the elementary step NH₃* → NH₂* + H* on CO-covered Mo(110) with 12.5 preadsorbed CO per nm² (supercell area of 1.12 nm²) was studied in r2SCAN+rVV10//rev-vdW-DF2 (remark: the same calculation in rev-vdW-DF2 missed its lab check on clean surfaces' barriers; any barrier to entering the layer is left out), where its energy of the transition state relative to the gas-phase reactant equals -0.24 eV. Within RPBE//rev-vdW-DF2, the reaction Ru(dmbd)(CO)3* → Ru(dmbd)(CO)2* + CO* on Ru(0001) precovered with 7.5 NH per nm² (1.59 nm² cell, dmbd: 2,3-dimethylbutadiene) (remark: the top lies below the separated reactants or products) is found to have an energy of the transition state relative to the gas-phase reactant of 0.24 eV and an energy of the transition state less that on the clean surface, both relative to the gas of 1.19 eV.